Cd substituting for Cu (site 2 of 3) in ScCu2InO4 [C2/m] (1 in 8) was studied in GGA-PBEsol, where its calculated widest band gap in the vicinity of the Fermi level equals 0.661 eV and its calculated highest occupied to lowest unoccupied eigenvalue gap equals 0.000 eV.